PBE run on ZrNiAl-type ErPdAl finished: formation energy per atom = -0.88 eV per atom
r2SCAN run on Ba₂Rh₉Zn₂In₆ (R-3m, No. 166), no spin finished: formation energy per atom = -0.39 eV per atom
HSE06 run on BaAgS₂ (C2/m, No. 12) finished: formation energy per atom = -1.17 eV per atom
r2SCAN run on LuCoTeO₆ (P312, No. 149) finished: formation energy per atom = -2.01 eV per atom
r2SCAN run on Tl₂PbTe₂ (R-3m, No. 166) finished: formation energy per atom = -0.39 eV per atom
r²SCAN+rVV10 run on PdI3Cl (Cc) finished: formation energy per atom = -0.24 eV per atom
PBE run on Ba₂AuC₂ (C2/m, No. 12) finished: formation energy per atom = -0.20 eV per atom
r²SCAN+rVV10 run on FeGa4N5 (C2) finished: formation energy per atom = -0.57 eV per atom
r2SCAN run on Li6NBr3 (P21/c) finished: formation energy per atom = -1.23 eV per atom
r²SCAN+U+rVV10 run on Pb₃FeSb₈O₂₄ (P-31m, No. 162) finished: formation energy per atom = -1.60 eV per atom
PBE run on YN (P63/mmc) finished: formation energy per atom = -1.61 eV per atom; vs experimental value: YN (fcc, Fm-3m): formation enthalpy = -71.5 kcal/mol (298 K)
PBE run on CsFeGeO4 (Cm) finished: formation energy per atom = -1.56 eV per atom
r²SCAN+U run on 4H-SrMnO₃ (P6₃/mmc, No. 194) finished: formation energy per atom = -2.55 eV per atom
r²SCAN+D4 run on CH₃PCl₃ (P1, No. 1) finished: formation energy per atom = -0.54 eV per atom
r2SCAN run on Mo₃Se₂I₂ (P1, No. 1), no spin finished: formation energy per atom = -0.51 eV per atom
r2SCAN run on Na2Li2PbO4 (C2/m) finished: formation energy per atom = -1.63 eV per atom
r²SCAN+rVV10 run on Rb₂AgScCl₆ (Fm-3m, No. 225) finished: formation energy per atom = -2.12 eV per atom
r²SCAN+D4 run on HS2O4Cl3 (P1) finished: formation energy per atom = -0.81 eV per atom
PBEsol run on Tl₂HgO₂ (P-3m1, No. 164) finished: formation energy per atom = -0.52 eV per atom
r²SCAN+rVV10 run on Fe2CoOs (Fm-3m) finished: formation energy per atom = 0.08 eV per atom
HSE06 run on AlHfO₂N (Pnma, No. 62) finished: formation energy per atom = -2.62 eV per atom
r2SCAN run on Cs₃Bi₂Br₉ perovskite finished: formation energy per atom = -1.43 eV per atom
r2SCAN run on Ti₆N (P-31c, No. 163) finished: formation energy per atom = -0.61 eV per atom
r²SCAN+rVV10 run on TaCCl6F2 (P1) finished: formation energy per atom = -1.49 eV per atom
r2SCAN run on MnFeSi (Pnma, No. 62) finished: formation energy per atom = -0.35 eV per atom
r2SCAN run on Y3Au2 (R-3) finished: formation energy per atom = -0.77 eV per atom
r2SCAN run on LiMn3O4 (Immm) finished: formation energy per atom = -2.03 eV per atom
r²SCAN+U run on K₂Mn₃V₂O₉ (P-3m1, No. 164) finished: formation energy per atom = -2.20 eV per atom
r2SCAN run on LuHfFe₃Ga (P-3m1, No. 164) finished: formation energy per atom = -0.29 eV per atom
r2SCAN run on ThMnNi₄ (Pmma, No. 51) finished: formation energy per atom = -0.36 eV per atom
HSE06 run on LaTeF (P6₃/mmc, No. 194) finished: formation energy per atom = -2.96 eV per atom
r²SCAN+D4 run on LiGeI₃ (Cm, No. 8) finished: formation energy per atom = -0.67 eV per atom